DFT-r2SCAN predicts that a neutral C interstitial (C_i) in Ba2LaTi2O7 (I4/mmm) (24-site supercell) has a D(E) averaged from about 0.4 eV below to about 0.4 eV above EF of 0.140 states/eV per atom.
r2SCAN+SOC predicts that a Ru substitutional on Si (Ru_Si) in Co3Si (P6_3/mmc) (1/6 substitution) has a D(E) averaged from about 0.4 eV below to about 0.4 eV above EF of 1.170 states/eV per atom.
DFT-HSE06 gives Sn substituting for In (3-fold site) in IrIn3 (Cmcm) (1 in 18) a D(E) averaged from about 0.4 eV below to about 0.4 eV above EF of 0.298 states/eV per atom.
MS1 gives MgFe3C (Pm-3m) (remark: doubtful: the run may have ended in a false, metastable or unconverged electronic or spin state) a D(E) averaged from about 0.4 eV below to about 0.4 eV above EF of 0.418 states/eV per atom, a spin polarization near the Fermi level of 27.63 % and a maximum spin magnetic moment on a single atom of 0.867 Bohr magnetons.
r2SCAN+rVV10 predicts that a neutral Al vacancy (12-fold site) in Hf3CrAl2C2 (P3m1) (32-atom cell) has a D(E) averaged from about 0.4 eV below to about 0.4 eV above EF of 0.389 states/eV per atom, a spin polarization near the Fermi level of -3.67 %, a total spin magnetic moment of the cell of 6.559 Bohr magnetons and a maximum spin magnetic moment on a single atom of 2.115 Bohr magnetons.
DFT-HSE06 predicts that BaMnAl3 (Pm-3m) has a D(E) averaged from about 0.4 eV below to about 0.4 eV above EF of 0.268 states/eV per atom.
DFT-r2SCAN predicts that Pt6Cu8SnPb (P-1) has a D(E) averaged from about 0.4 eV below to about 0.4 eV above EF of 0.324 states/eV per atom and a formation energy referenced to the C2/m phases of Pt3Cu4Sn and Pt3Cu4Pb of 1.160 meV per atom.
DFT-PBEsol gives Mg2InBi (P4/mmm) a D(E) averaged from about 0.4 eV below to about 0.4 eV above EF of 0.390 states/eV per atom.
optPBE-vdW gives a neutral Rh vacancy defect (Vac_Rh) in YRhPtSi2 (I-4m2) (25-site supercell) a D(E) averaged from about 0.4 eV below to about 0.4 eV above EF of 0.480 states/eV per atom.
DFT-r2SCAN gives a neutral Au vacancy defect (Vac_Au) in CaAuF4 (I4/mcm) (24-site supercell) (remark: doubtful: the average over energy may be far from the value at the Fermi level itself, and can even change the other way) a D(E) averaged from about 0.4 eV below to about 0.4 eV above EF of 0.315 states/eV per atom.
HSEsol gives Ba8Pt3S (R-3m) a D(E) averaged from about 0.4 eV below to about 0.4 eV above EF of 0.594 states/eV per atom, a VRH shear modulus G of 6.72 GPa, an E_Hill of 17.72 GPa, a C11 of 35.69 GPa, a C12 of 12.94 GPa and a C13 of 8.35 GPa.
DFT-HSE06 predicts that a neutral Ba vacancy defect (Vac_Ba) (next to 8 Au and 4 Si) in Ba2Au3Si (Pmm2) (24-site supercell) has a D(E) averaged from about 0.4 eV below to about 0.4 eV above EF of 0.434 states/eV per atom.
vdW-DF2 gives an Ag substitutional on Ir (Ag_Ir) (next to 11 Ir and 1 W) in WIr8 (I4/mmm) (1/24 substitution) a D(E) averaged from about 0.4 eV below to about 0.4 eV above EF of 0.963 states/eV per atom.
DFT (LDA) predicts that a Sn substitutional on S (Sn_S) in 1T-VS2 (1/18 substitution) has a D(E) averaged from about 0.4 eV below to about 0.4 eV above EF of 0.746 states/eV per atom, a spin polarization near the Fermi level of 0.31 %, a total spin magnetic moment of the cell of 4.417 Bohr magnetons and a maximum spin magnetic moment on a single atom of 1.141 Bohr magnetons.
rev-vdW-DF2 gives Au substituting for Cu in CuAl5 (P-3m1) (1 in 4) a D(E) averaged from about 0.4 eV below to about 0.4 eV above EF of 0.397 states/eV per atom.
r2SCAN+SOC gives Zr substituting for Sc (next to 5 As and 1 Te) in Sc4As3Te (Cmmm) (1 in 16) a D(E) averaged from about 0.4 eV below to about 0.4 eV above EF of 0.325 states/eV per atom.
HSEsol gives a neutral Ag-on-Pd antisite in PdAgO3 (Cmmm) (30-atom cell) a D(E) averaged from about 0.4 eV below to about 0.4 eV above EF of 0.231 states/eV per atom.
HSE03 predicts that an Au substitutional on Ag (Au_Ag) in Zr4Ag (I4/mmm) (1/5 substitution) has a D(E) averaged from about 0.4 eV below to about 0.4 eV above EF of 0.875 states/eV per atom.
r2SCAN+rVV10 gives an In substitutional on Si (In_Si) (next to 4 Ge, 5 Si, 3 Ta and 2 Ti) in Ti2Ta2Ge3Si5 (C2) (1/10 substitution) a D(E) averaged from about 0.4 eV below to about 0.4 eV above EF of 0.279 states/eV per atom.
vdW-DF gives ordered Zr0.4Ti0.6O (C2/m) a D(E) averaged from about 0.4 eV below to about 0.4 eV above EF of 0.450 states/eV per atom.
r2SCAN-L predicts that a Sn substitutional on Al (Sn_Al) in GaAl2C (P6_3/mmc) (1/36 substitution) has a D(E) averaged from about 0.4 eV below to about 0.4 eV above EF of 0.200 states/eV per atom.
DFT-HSE06 predicts that a F substitutional on O (F_O) (next to 2 Ir and 1 W) in IrWO5 (Amm2) (1/20 substitution) has a D(E) averaged from about 0.4 eV below to about 0.4 eV above EF of 0.165 states/eV per atom.
DFT-PBEsol predicts that a Ni substitutional on Cr (Ni_Cr) in CrRh3 (P6_3/mmc) (16.7% Ni doping) has a D(E) averaged from about 0.4 eV below to about 0.4 eV above EF of 1.121 states/eV per atom, a spin polarization near the Fermi level of 7.85 % and a maximum spin magnetic moment on a single atom of 0.831 Bohr magnetons.
HSE03 predicts that a neutral Cu-on-Ag antisite defect (Cu_Ag) in Au4AgCu2 (Pbam) (28-site supercell) has a D(E) averaged from about 0.4 eV below to about 0.4 eV above EF of 0.255 states/eV per atom.